Crystal & Case & Method & Remark & ⁶⁷Zn quadrupole coupling constant (C_Q) [MHz] \\
\hline
amorphous InGaZnO4 & Zn atom (bonded to 4 O at 1.91 to 2.02 Å), defect-free, quenched sample 3 & r2SCAN with semicore states & such values missed their lab check; a learned potential made the glass & 13.6 \\